Calculated properties

La₃PdGa₅O₁₄ [P321], p-type carriers / r2SCAN with spin–orbit coupling (remark: The holes are so heavy that they may hop rather than move in bands, which the calculation assumes) / Seebeck coefficient at 900 K and a carrier concentration of 1e+18 cm⁻³ 834 μV K⁻¹ / Seebeck coefficient at 900 K and a carrier concentration of 1e+19 cm⁻³ 636 μV K⁻¹ / Seebeck coefficient at 900 K and a carrier concentration of 1e+20 cm⁻³ 437 μV K⁻¹ / Seebeck coefficient at 900 K and a carrier concentration of 1e+21 cm⁻³ 237 μV K⁻¹
SrNbVO₆ [P3] / DFT (r2SCAN) / longitudinal e_max 0.57 C m⁻² / highest longitudinal piezoelectric charge constant d 8.0 pC/N / largest shear component of the piezoelectric strain tensor 15.2 pC/N / magnitude of dh 2.9 pC/N / maximum longitudinal piezoelectric voltage coefficient 41.1 mV m/N / max. thickness-mode k² 1.3 %
tetragonal ZrOS [P4/nmm], holes / HSE06 with spin–orbit coupling / peak relaxation-time-normalized power factor at 300 K 6.6 ×10¹⁰ W/(m K² s) / peak relaxation-time-normalized power factor at 600 K 20 ×10¹⁰ W/(m K² s) / peak relaxation-time-normalized power factor at 900 K 34 ×10¹⁰ W/(m K² s)
BaZnMnF6 [P312] / r2SCAN+U (remark: has imaginary modes) / frequency of the most unstable phonon mode -28 cm⁻¹ / frequency of the highest phonon mode 446 cm⁻¹ / frequency of the uppermost LO branch as q → 0 446 cm⁻¹
Na₃Cu(NO₃)(P₂O₇)·3H₂O [P2₁/m] / DFT (r2SCAN) (remark: without LO-TO splitting) / maximum zone-center phonon frequency (no LO-TO splitting) 3727 cm⁻¹
Sr₆CaSn(BO₃)₆ [R3̄] / DFT (r2SCAN) / Fröhlich polaron constant α of conduction electrons 3.41 / polaronic binding energy of a conduction electron 183 meV / polaron mass for electrons 1.4 m_0 / Fröhlich α (holes) 15.1 / average LO phonon energy 51 meV
Ba2SnO2Se2 [I4/mmm] / DFT (r2SCAN) / specific heat capacity at constant volume cV (T = 298 K) 0.280 J/(g K)
Li₈SiO₆ [P6₃cm], p-type carriers / r2SCAN with spin–orbit coupling (remark: The holes are so heavy that they may hop rather than move in bands, which the calculation assumes) / Seebeck coefficient at 900 K and a carrier concentration of 1e+18 cm⁻³ 890 μV K⁻¹ / Seebeck coefficient at 900 K and a carrier concentration of 1e+19 cm⁻³ 692 μV K⁻¹ / Seebeck coefficient at 900 K and a carrier concentration of 1e+20 cm⁻³ 493 μV K⁻¹ / Seebeck coefficient at 900 K and a carrier concentration of 1e+21 cm⁻³ 294 μV K⁻¹
CaMgSn [P6̄2m], at a temperature of 600 K / DFT (r2SCAN) / ω at 50% κph accumulation 46 cm⁻¹ / ω at 90% κph accumulation 96 cm⁻¹
SmAgPb [P6₃mc], negative charge carriers (e⁻) / r2SCAN with spin–orbit coupling (remark: The undoped crystal's own electrons and holes change the coefficient by 10 μV/K or more up to 10²¹ per cm³ at 300 K, up to 10²¹ at 600 K and up to 10²¹ at 900 K, and the second set's often at heavier doping and lower temperature too. Those values hang on the overlap, and on giving electrons and holes the same relaxation time. r2SCAN can close a real gap. In the DFT code and without spin-orbit coupling, HSE06 gives these bands no gap) / peak relaxation-time-normalized power factor at 300 K 3.0 ×10¹⁰ W/(m K² s) / peak relaxation-time-normalized power factor at 600 K 10 ×10¹⁰ W/(m K² s) / peak relaxation-time-normalized power factor at 900 K 16 ×10¹⁰ W/(m K² s)
Cd(OH)Cl [P6₃mc] / r2SCAN+rVV10 and r2SCAN / frequency of the most intense IR-active phonon 725 cm⁻¹ / IR intensity of the most intense mode 454 km/mol / infrared intensity sum 1328 km/mol / highest infrared-active longitudinal optical mode frequency 3717 cm⁻¹
PdCuAsO [P4/nmm] / DFT (r2SCAN) / frequency of the highest phonon mode 525 cm⁻¹ / average phonon frequency ⟨ω⟩ 206 cm⁻¹ / TD derived from the average phonon frequency 396 K / maximum phonon gap 0 cm⁻¹ / zero-point energy (ZPE) 38.4 meV/atom / specific heat capacity at constant volume cV (T = 298 K) 0.345 J/(g K)